Simulation summary

According to B3LYP-D4/C-PCM with no outer waters, [Ni(SO4)(OH)(H2O)4]− in water (octahedral, triplet, ligand bound by 1 sulfuryl O; ligand, in any protonation state: sulfate) has a harmonic wavenumber of the highest-frequency mode of 3830 1/cm.